DFT results

zinc-blende AlP (F-43m), B on P's site by hybrid DFT (HSE06) => trap level Et − Ev (0/1-) 0.68 eV, trap depth Ec − Et (0/1-) 1.61 eV, trap level Et − Ev (1-/2-) 1.34 eV, trap depth Ec − Et (1-/2-) 0.95 eV
TS1 of Si(OSiH3)2(OH)-OSiH3 + H2O (Si–O scission, NH3-assisted, aqueous, SiO2 cluster model), 3 further explicit waters, etchant at 1 mol/L, associative path; at this point: Si-O forms and H transfer by ωB97M-V/SMD//B3LYP-D4 => Si-O Wiberg bond order (bond to the leaving group) 0.65, IAO net charge q(Si) of the central atom 1.86 e, IAO atomic charge on the departing O atom -1.01 e, Wiberg bond index of the forming Si–O bond 0.40
Pt(111) slab with a single B-for-Pt substitution at 2.3 Å depth, B displaced from the lattice site after relaxation by rev-vdW-DF2 => signed vertical distance of B above the clean slab's top atoms -1.09 angstrom, B off-centering distance 1.96 angstrom, nearest-neighbor B–Pt distance 2.05 angstrom, net Bader charge of B 0.74 e, max. host atom displacement 0.18 angstrom
MoCp(NO) adsorbed on Mo(110) by rev-vdW-DF2 => d_Mo–N of the adsorbed species 2.05 angstrom, d_N–O of the adsorbed species 1.45 angstrom
2H-WS2 (P63/mmc), Pb on W's site, with the pure elements as reservoirs by hybrid DFT (HSE06) (remark: a hybrid suits this metal reservoir poorly; not checked against measurements) => formation energy ΔEf with the Fermi level at the center of the bandgap 6.88 eV, favoured charge state with the Fermi energy at the middle of the band gap -1 e, defect formation energy of the -1 charge state for EF at the valence band edge 7.68 eV, defect formation energy of the -2 charge state for EF at the valence band edge 8.75 eV
wurtzite ZnO, N–vacancy defect pair (N_O–V_Zn), charge 0, spin 1/2, about C1 symmetry, nucleus: Zn with 3 O at 1.96 to 2.02 Å and 1 N at 1.99 Å, 1.99 Å from the atom with the most spin by r2SCAN on HSE06 geometries (remark: this charge is never the stable one; the isotropic part lacks core polarization) => isotropic part of the zinc-67 hyperfine coupling -14.7 MHz, axial hyperfine parameter b(⁶⁷Zn) (where A∥ = a + 2b) 2.16 MHz
gaseous RuMeF, name: fluoro(methyl)ruthenium by ωB97M-V//ωB97X-D3(BJ) => multiplicity of the electronic ground state 5
transition state of the gas-phase abstraction reaction between MoI4 and SiH3 to give MoI3 and SiH3I, quartet path by ωB97X-D3(BJ) => absolute value of the imaginary frequency 122 cm-1, d(Mo–Si) of the additional bond between the reactants 2.89 angstrom, Mo–Si Mayer BO (additional inter-reactant bond) 0.34, total Hirshfeld charge of the reactant 1 fragment -0.02 e, spin density summed over the first reactant's atoms 2.85
W(110) (clean surface), reaction Ta(NtBu)(NMe2)3 → Ta(NtBu)(NMe2)2* + NMe2* (Ta(NtBu)(NMe2)3 = (tert-butylimido)tris(dimethylamido)tantalum) at a full inhibitor layer of butanethiol (bound by BuSH → C4H9* + S* + ½ H2; 2.7 per nm²), less one molecule per cell,, 1.48 nm² slab cell, gas phase at 10 Pa by transition-state theory on rev-vdW-DF2//r2SCAN+rVV10 (remark: not checked against measurements; a higher saddle may lie on the way; the inhibitors move aside, over an unknown barrier; with estimated vibrations) => log k (base 10, k in s⁻¹) for the surface reaction from the adsorbed state at 250 °C 11.4
3C-SiC (F-43m) with Sn on 6.25% of the C sites (3.0×10²¹ cm⁻³), periodic array of neutral dopants, at the undoped r2SCAN lattice, no spin-orbit coupling by LAK on r2SCAN geometries (remark: not checked against measurements; the valence band edge is ill-defined) => calculated mean energy of the second-lowest impurity band in the gap (above the valence band edge) 0.89 eV, calculated bottom of the second-lowest impurity band in the gap (above the valence band edge) 0.56 eV, calculated top of the second-lowest impurity band in the gap (above the valence band edge) 1.28 eV, filling of the second-lowest impurity band in the gap 100 %, share on Sn of the second-lowest impurity band in the gap 34 %, share on Sn's neighbors of the second-lowest impurity band in the gap 20 %
reaction Ti(N(CH3)2)2Cl2* + H* → Ti(N(CH3)2)2Cl* + HCl* on Si-terminated C54-TiSi2(111) by RPBE//rev-vdW-DF2 (remark: this method puts whole depositions too far uphill) => energy of reaction with all species adsorbed separately 1.12 eV
reaction 7/3 Al3Sc(s) + Al(C2H5)3(g) → 2 Al4C3(s) + 7/3 ScH2(s) + 31/6 H2(g) by RPBE//rev-vdW-DF2 (remark: this method missed its lab check, putting depositions too far uphill) => reaction energy (electronic) 1.66 eV, ΔrG at 200 °C, pi = 1 bar for every gas -1.27 eV, ΔrG at 300 °C, pi = 1 bar for every gas -1.56 eV, ΔrG at 400 °C, pi = 1 bar for every gas -1.87 eV
gaseous FeH2(CO), name: carbonyldihydridoiron by r2SCAN-D4//ωB97X-D3(BJ) (remark: a ground state's spin is unsure) => electronic energy of the S = 1 state relative to the S = 2 state -0.25 eV
amorphous Ta3N5 network, reaction Ta-N + H2O → Ta-OH + H-N of one molecule with one Ta-N bond, single typical site: bond length 1.91 Å, Ta under attack with 4 N neighbors, departing N with 3 Ta neighbors and angles to the bond of 109° and 133° by r2SCAN+rVV10 (remark: this method missed its lab check on reaction energies; a learned potential made the glass; other bonds change too; the search is unsure in glasses with a metal; the molecule splits at another bond first; the attacked bond doesn't fully break) => energy change on reaction, starting from the free gas and the gas-free glass (negative when favoured) -1.42 eV
the aqueous reaction H2O + SiH2(SiH3)2 → SiH2(OH)(SiH3) + SiH4, undissociated molecules at 1 mol/L in pure water, no explicit solvent by r2SCAN-D4/SMD//B3LYP-D4 (remark: checked against only a few measurements) => Gibbs free energy change for the reaction at 25 °C -63.9 kJ/mol
gas-phase reaction e + HfCl(NH2) → NH2⁺ + HfCl + 2e by CCSD(T)//ωB97X-D3(BJ) (remark: not checked against measurements; the spin-orbit correction may lower a closed shell slightly too much) => 0 K thermochemical limit for the reaction 15.70 eV